When Ge2MoO6 (Pbcn, no. 60) is calculated with r²SCAN+U, the B_0 is 253 GPa.
When RuW5N6 (I4/mmm, no. 139) is calculated with DFT-r2SCAN, the B_0 is 364 GPa.
When Hf2Pt2N (P-3m1, no. 164) is calculated with DFT-r2SCAN, the B_0 is 168 GPa.
We ran r²SCAN+rVV10 on Ho2SeS2 (C2/c, no. 15) and found that its B_0 is 77 GPa.
We ran DFT-r2SCAN on Ce2AsO2 (P-3m1) and found that its B_0 is 113 GPa.
We ran r²SCAN+D4 on GaAl2Se3 (P-3c1, no. 165) and found that its B_0 is 29 GPa.
We ran DFT-r2SCAN on ZnAl (R-3m, no. 166) and found that its B_0 is 89 GPa.
We ran DFT-r2SCAN on Ca2CdO3 (Fddd, no. 70) and found that its B_0 is 126 GPa.